| Compound | System | Theory | Remark | Result |
|---|---|---|---|---|
| conversion of surface-bound CH₃OH to surface-bound CH₂OH and one H adatom on Rh(111) with acac preadsorbed at an areal density of 1.3 nm⁻² | 1.57 nm² cell, acac: acetylacetonate | harmonic transition-state theory on rev-vdW-DF2 | this method missed its lab check on clean surfaces' barriers; any barrier to entering the layer is left out | log₁₀ of the reaction probability per gas-surface collision at 300 °C, without blocking by the layer -2.1 |
| reaction Si₂Cl₆* → 2 SiCl₃* on Co/Si-terminated CoSi(100) precovered with 3.4 CO per nm² | slab area 1.17 × 10⁻¹⁴ cm² per cell | harmonic transition-state theory on rev-vdW-DF2 | this method missed its lab check on clean surfaces' barriers; any barrier to entering the layer is left out; only an estimate, as no saddle converged; may be too fast, as any rise to the separated fragments isn't counted | log₁₀ of the reaction probability per gas-surface collision at 300 °C, without blocking by the layer -3.3 |
| MoO₂Br₂(a) → MoOBr₂(a) + O(a) on the Mo(110) surface with a preadsorbed aluminum density of 14.3 atoms/nm² | slab area 1.12 × 10⁻¹⁴ cm² per cell | harmonic transition-state theory on RPBE//rev-vdW-DF2 | the barrier may be far too high, as the top wasn't joined to the reactant; no saddle, as the path falls straight to the products; may be too fast, as any rise to the separated fragments isn't counted | log10 of the reaction probability per gas-surface collision at 300 °C 0.0 |
| the reaction Ru(Me-amd)2(CO)2* → Ru(Me-amd)2(CO)* + CO* on Ru(0001) precovered with 1.9 Me-amd per nm² | 1.59 nm² cell, Me-amd: N,N'-dimethylacetamidinate | harmonic transition-state theory on RPBE//rev-vdW-DF2 | no saddle, as the path falls straight to the products; may be too fast, as any rise to the separated fragments isn't counted | log₁₀ of the reaction probability per gas-surface collision at 300 °C, without blocking by the layer -32.4 |